Calculated properties

## alpha-LiAlO2 (R-3m)
PBEsol results
formation energy: -2.8 eV/atom
experiment: LiAlO2 (phase not stated): formation enthalpy = -1188.7 kJ/mol (298 K)

## CdMnSe2 (Cm), +2.25% uniaxial strain along [001], other dimensions held
LDA results
mean electron effective mass: 0.13 m_e

## tetragonal TiPdSi2 (P4/mmm, #123)
PBEsol results
density of states within about 0.2 eV of the Fermi level: 0.472 states/eV per atom
mean Fermi velocity: 4.438 10⁵ m/s

## orthorhombic YAl3N4 (Cmmm, #65)
PBE results
remark: without LO-TO splitting
highest zone-center phonon frequency: 724 cm-1